Computed values

r2SCAN run on Ag1 As1 Nb4 O13 in Cmcm finished: ΔE_f = -2.40 eV per atom
r2SCAN run on C4 Gd4 Ni13 in Cmmm finished: C 2p electron count per atom (filled states) = 3.4, occupied C 2p band center relative to the Fermi level = -5.49 eV
r2SCAN run on Ca2 Ge1 N2 in P4_2/mbc finished: ⟨V_Bader⟩(Ca) = 12.5 Å³, ⟨V_Bader⟩(Ge) = 18.3 Å³, ⟨V_Bader⟩(N) = 17.4 Å³
r²SCAN+U run on Ag1 Ni1 O4 Pt1 in Imma finished: d_NN(Ni–O) = 1.97 Å, d_NN(Pt–O) = 2.01 Å, d_NN(Ag–O) = 2.18 Å
r2SCAN run on Y3Au4Ga7 in C2/m finished: average partial charge on yttrium by Bader partitioning = 1.73 e, average partial charge on gold by Bader partitioning = -1.37 e, average partial charge on gallium by Bader partitioning = 0.04 e
r2SCAN run on Ca2MgZn3In4 in P-4m2 finished: main component V_zz of the EFG tensor at Ca = 1.13 ×10²¹ V/m², EFG asymmetry parameter η at the Ca site = 0.41, Ca quadrupolar coupling magnitude = 1.12 MHz, highest pure quadrupole resonance frequency of calcium = 0.235 MHz, main component V_zz of the EFG tensor at Mg = -0.77 ×10²¹ V/m², EFG asymmetry parameter η at the Mg site = 0.00
r2SCAN run on Ba2 Co1 Cu2 O2 S2 in I4/mmm finished: ⟨V_Bader⟩(Ba) = 23.1 Å³, ⟨V_Bader⟩(Cu) = 12.8 Å³, ⟨V_Bader⟩(Co) = 11.8 Å³, ⟨V_Bader⟩(O) = 12.7 Å³, ⟨V_Bader⟩(S) = 23.2 Å³
r²SCAN+rVV10 shifted to the HSE06 gap run on Se1 Sn1 in P2_1/m finished: computed absorption threshold measured from the band-gap energy = 0.59 eV, energy at which direct absorption first reaches 10 per micrometre = 1.70 eV, optical absorption coefficient for vertical transitions at a wavelength of 589 nm = 44 per μm, theoretical maximum power conversion efficiency of a 0.5 μm thick solar cell from direct absorption = 11.8 %
r2SCAN run on Gd5Sn3 in P63/mcm finished: electronic density of states N(E_F) with SO coupling = 0.30 per eV per atom
r²SCAN+rVV10 run on (NH4)2Zn(H2P2O7)2·2H2O in P-1 finished: P 3p electron count per atom (filled states) = 1.1, normalized first moment of the occupied P 3p projected density of states about the VBM = -5.36 eV, O 2p electron count per atom (filled states) = 5.0, normalized first moment of the occupied O 2p projected density of states about the VBM = -3.04 eV
r2SCAN run on As1 Ca8 P5 in I-4 finished: bare conduction-electron plasma energy E_p = 1.88 eV, lowest bulk plasmon energy = 1.44 eV, width of the transparency window above the plasmon = 0.00 eV, solar absorptance of an opaque sample = 70 %, light transmittance τ_v of a 10 nm layer = 88 %, hyperbolic spectral bandwidth Δ(ħω) = 0.00 eV
r2SCAN run on F5 H4 K1 in I4_1/a finished: ΔE_f = -2.00 eV per atom
r2SCAN run on B2 Ba1 O4 in R3c finished: pressure derivative of the band gap = 85.1 meV/GPa, computed derivative of the band gap with respect to ln V = -4.09 eV, computed dE_g^dir/d ln V = -4.38 eV, bulk modulus = 48.1 GPa [experimental value: bulk modulus = 60.6 GPa (β)]
r2SCAN run on Au1 Ca4 In3 in P4/mmm finished: ⟨V_Bader⟩(Ca) = 15.1 Å³, ⟨V_Bader⟩(Au) = 36.1 Å³, ⟨V_Bader⟩(In) = 39.8 Å³
r2SCAN run on Ag2 Co1 Se6 V2 in C2/m finished: magnetization = 0.14 T, Fermi-level spin polarization = 15 %
r²SCAN+rVV10 run on Bi2 Ge1 Se1 Y4 in P2/m finished: D(E_F) = 0.14 per eV per atom